Calculated properties

crystal  space group  case  theory  remark  result
lanthanum nickel germanide (LaNi<sub>2</sub>Ge<sub>2</sub>)  No. 139  -  r2SCAN meta-GGA  -  resistivity times mean free path, ρλ (along c) 9.721 10⁻¹⁶ Ω m²
LaZn3Ge  Cm  on the lattice of LaAu3Ge  BEEF-vdW  doubtful: it relaxed to a cell whose proportions differ from the given one's by over 8%  computed band gap 0.00 eV
hafnium germanide (Hf<sub>2</sub>Ge)  No. 140  uniaxial [100] strain of +4.5%  PET-OMat-S (machine-learned potential)  -  energy relative to the unstrained cell 22.42 meV/atom; uniaxial stress, positive in tension 8.310 GPa
RbMgBi  P4/nmm  -  PET-OMat-S (machine-learned potential)  -  bulk modulus 17 GPa
MnAu<sub>5</sub> intermetallic  No. 189  at p = 3 GPa  r2SCAN meta-GGA  -  net magnetic moment 0.74 μB/atom
NaYAs<sub>2</sub>O<sub>7</sub>  No. 5  -  r2SCAN+D3(BJ)  -  computed smallest direct gap 4.665 eV
K<sub>2</sub>MgBrClI<sub>2</sub>  No. 71  -  GGA-PBEsol  -  mean electron effective mass 0.38 m_e
Mg<sub>2</sub>NiAl<sub>3</sub> intermetallic  No. 194  -  r2SCAN meta-GGA  -  computed band gap 0.00 eV
Pd3Sn2S2  R-3m  -  WC  doubtful: it includes the strain energy of another functional's geometry  formation energy -0.47 eV/atom
Y<sub>2</sub>Cu<sub>2</sub>In intermetallic  No. 71  -  HSE06 hybrid DFT  -  computed band gap 0.00 eV
AuBi intermetallic  No. 63  -  DFT-LDA  without LO-TO splitting  highest zone-center phonon frequency 159 cm-1
Y<sub>2</sub>Ni<sub>2</sub>Ga intermetallic  No. 71  ε<sub>biax</sub> = -1.5% in the (001) plane  HSE06 hybrid DFT  -  computed band gap 0.00 eV
shandite-type Ni<sub>3</sub>In<sub>2</sub>Se<sub>2</sub>  -  ε<sub>biax</sub> = -0.75% in the (11-20) plane  PET-OMAD-S (machine-learned potential)  -  energy relative to the unstrained cell 0.776 meV/atom; mean in-plane stress, positive in tension -1.036 GPa
Mg<sub>4</sub>PbSiO<sub>8</sub>  No. 156  -  TASK  -  mean electron effective mass 0.68 m_e
Hf<sub>2</sub>SiGeO<sub>8</sub>  No. 119  -  r2SCAN meta-GGA  -  volume 11.1 Å³/atom
Al2PAs  P-4m2  -2.4% uniaxial strain along [001]  DFT-LDA  -  computed smallest direct gap 1.141 eV
silver copper indium sulfide (AgCu<sub>2</sub>InS<sub>4</sub>)  No. 121  -  GGA-PBEsol  -  bulk modulus 80 GPa
magnesium gold fluoride (MgAu<sub>2</sub>F<sub>8</sub>)  No. 12  ε<sub>biax</sub> = -3% in the (001) plane  optB88-vdW  -  computed band gap 1.78 eV
Sn2TaNbO7  Cm  +1% uniaxial strain along [001]  r2SCAN meta-GGA  -  energy relative to the unstrained cell 0.333 meV/atom; uniaxial stress, positive in tension 0.763 GPa
Al<sub>3</sub>BN<sub>2</sub>P<sub>2</sub>  No. 115  -  HSE06 hybrid DFT  -  computed smallest direct gap 1.233 eV
Ni7PdSi4  I-42m  -  mBEEF  -  density of states within about 0.4 eV of the Fermi level 0.440 states/eV per atom
strontium cadmium oxide (SrCd<sub>2</sub>O<sub>3</sub>)  No. 71  -  AK13  -  mean electron effective mass 0.32 m_e
Ga<sub>3</sub>AlPAs<sub>3</sub>  No. 156  ε<sub>biax</sub> = -1% in the (0001) plane  HSE06 hybrid DFT  -  lowest optical phonon at the zone centre (negative if imaginary) 52.86 cm⁻¹
Al3P2As  I-4m2  at 3 GPa  r2SCAN meta-GGA  doubtful: differences from other cells or methods may come from unequal k-meshes, smearings or other settings  lowest optical phonon at the zone centre (negative if imaginary) 111.2 cm⁻¹